DFT results

Q: What does r2SCAN+rVV10 give for Rb2Y2USe6 [C2/m]?
A: The abs(m$_{spin}$) on U (SOC) is 1.86 μB.

Q: What does r²SCAN give for Cu$_{3}$SrS$_{3}$ [P6$_{3}$/m]?
A: The N(E$_{F}$) is 0.34 per eV per atom.

Q: What does r²SCAN give for Pb$_{2}$Cm$_{2}$O$_{7}$ [Fd$\bar{3}$m]?
A: The average Bader volume of Pb is 14.3 Å3, the average Bader volume of Cm is 17.3 Å3 and the average Bader volume of O is 13.8 Å3.

Task: estimate the r²SCAN result for InZn$_{7}$Y$_{2}$ [P$\bar{4}$m2].
Answer: absorptive part of the interband relative permittivity at 0.5 eV 46, absorptive part of the interband relative permittivity at 0.75 eV 39, absorptive part of the interband relative permittivity at 1 eV 28, absorptive part of the interband relative permittivity at 1.25 eV 21, absorptive part of the interband relative permittivity at 1.5 eV 12 and absorptive part of the interband relative permittivity at 2 eV 11

Task: estimate the r²SCAN result for Zn$_{6}$ZrHf$_{2}$ [P6/mmm].
Answer: volume-normalised absorption cross-section of a small spherical particle in water over 400–700 nm 17 μm²/μm³ and volume-normalised absorption cross-section of a small spherical particle in water over 700–1350 nm 6.8 μm²/μm³

Task: estimate the r2SCAN+rVV10 result for triclinic UTe4Br5 [No. 2].
Answer: hole band mass in a direction inclined at 2° to [100] 3.4 m_0 and hole effective mass at 6° from the normal to the ac plane 12 m_0

Q: What does r²SCAN give for Nb$_{2}$BaN$_{4}$ [Cc]?
A: The m$_{e}$* is 1.80 m_0.

Task: estimate the r²SCAN result for Sn$_{8}$NiCa$_{4}$ [Pmm2].
Answer: real part of the dielectric function at 633 nm -12 and imaginary part of the dielectric function at 633 nm 12

Q: What does r²SCAN give for Al$_{2}$AgMg$_{3}$Y$_{3}$ [P$\bar{6}$2m]?
A: The product of resistivity and electron mean free path along the least favourable axis is 72.0 ×10⁻¹⁶ Ω m².

Q: What does HSE06 give for HgCuAgI$_{4}$ [P222]?
A: The calculated energy gap is 1.7 eV.

Q: What does r²SCAN give for AgPt$_{9}$Sc$_{2}$ [P4/mmm]?
A: The heat of formation is -0.7 eV atom⁻¹.

Task: estimate the r2SCAN+rVV10 result for Rb2LaUSe4 [P2/m].
Answer: DOS effective mass m$_{d}$* of the conduction band 0.99 m_0, effective DOS N$_{c}$ (T = 300 K) 2.5e+19 cm⁻³, spacing of the two lowest conduction bands in the spin channel of the CBM 0.02 eV, effective mass of a hole (m*$_{h}$) 3.1 m_0, m$_{h}$* (DOS) 4.2 m_0 and N$_{V}$ (300 K) 2.2e+20 cm⁻³